1. Pb₂STe [I4̄2d, no. 122]: DFT (LDA) (remark: doubtful: the result may owe much to the strain of another method's geometry) calculated band gap 0.48 eV
2. CdHg₂ZnTe₄ [I4̄, no. 82], -1.6% biaxial strain in the (001) plane: CAM-B3LYP calculated band gap 2.95 eV
3. Ba₃Cu₂P₄ [C2/m, no. 12]: DFT-PBEsol calculated band gap 0.00 eV
4. caesium diuranate (Cs₂U₂O₇) [C2/m, no. 12], +2.25% biaxial strain in the (001) plane: B3PW91 calculated band gap 3.74 eV
5. InBiTa2O8 [I-4], on the lattice of InBiV2O8: DFT-HSE06 calculated band gap 3.13 eV
6. C₁₈H₈N₄Te₂ [C2/m, no. 12], -2% biaxial strain in the (001) plane: HISS calculated band gap 0.00 eV
7. PtPd3Ni2Si3 [Amm2]: DFT (LDA) calculated band gap 0.00 eV
8. Rb2MnF5 [P4/mmm], on the lattice of Cs2MnF5: PBEsol+DMFT calculated band gap 3.04 eV
9. Ga5Al2As4P3 [R3m]: DFT-HSE06 calculated band gap 1.98 eV
10. YIrAgAl₅ [C2/m, no. 12]: DFT-r2SCAN calculated band gap 0.00 eV
11. La4Ni6Au2SiGe7 [I-42m], +1% biaxial strain in the (001) plane: DFT-PBEsol calculated band gap 0.00 eV
12. Ca₃Mg₂Cu₂As₄ [P3̄m1, no. 164]: DFT-PBEsol calculated band gap 0.25 eV
13. Ni₂PtAl₃ [Cmmm, no. 65], on the lattice of Ru2PtAl3: HISS calculated band gap 0.00 eV
14. TaAl₈ [I4/mmm, no. 139], on the lattice of CrAl8: DFT-HSE06 calculated band gap 0.00 eV
15. MgAg₂SnTe₄ [Aem2, no. 39]: SCAN calculated band gap 0.19 eV
16. BaCdAsF [P4/nmm, no. 129], +0.75% uniaxial strain along [001]: GW (G0W0 from HSE06) calculated band gap 1.98 eV
17. Al₅PSb₄ [I4̄, no. 82], at 1.5 GPa: DFT-PBEsol calculated band gap 1.07 eV
18. Na₄CuCl₅ [R3m, no. 160]: vdW-DF-C09 calculated band gap 1.52 eV
19. InSb₄Te₇ [P3̄m1, no. 164]: DFT-PBEsol calculated band gap 0.00 eV
20. TiMoReSe₆ [Cm, no. 8], -2.4% biaxial strain in the (010) plane: optB88-vdW calculated band gap 0.00 eV
21. Pb₃SnMgTe₅ [R3m, no. 160], -1% uniaxial strain along [11-20]: DFT-r2SCAN calculated band gap 0.64 eV
22. HfNbIr₆ [Fm3̄m, no. 225]: MS1 calculated band gap 0.00 eV
23. chalcopyrite cadmium silicon diarsenide, +1% uniaxial strain along [001]: DFT-HSE06 calculated band gap 1.48 eV; vs experiment: unstrained CdSiAs2 (chalcopyrite, I-42d): band gap = 1.55 eV (298 K, direct)
24. Rb₂ZnSnTe₄ [I4̄2m, no. 121]: M11 calculated band gap 5.46 eV